Simulation summary

Within r²SCAN + spin-orbit coupling, CaNiGa2 intermetallic (Cmcm, No. 63) (r2SCAN-optimized geometry with lattice parameters a < c < b) is found to have an a-axis ρ₀λ figure of merit in the constant-mean-free-path approximation of 12.0 ×10⁻¹⁶ Ω m², a ρ₀λ product along b (constant mean free path approximation) of 18.9 ×10⁻¹⁶ Ω m², a (ρ₀λ)_c, constant mean free path of 10.2 ×10⁻¹⁶ Ω m² and a ρλ (constant λ, from direction-averaged σ) of 12.8 ×10⁻¹⁶ Ω m².

Within LAK, NaIrO3 (sodium iridium oxide) (Cmcm, No. 63) (r2SCAN-optimized geometry with lattice parameters a < c < b) is found to have an a-axis ρ₀λ figure of merit in the constant-mean-free-path approximation of 8.40 ×10⁻¹⁶ Ω m², a ρ₀λ product along b (constant mean free path approximation) of 927 ×10⁻¹⁶ Ω m², a (ρ₀λ)_c, constant mean free path of 14.8 ×10⁻¹⁶ Ω m² and a ρλ (constant λ, from direction-averaged σ) of 16.0 ×10⁻¹⁶ Ω m².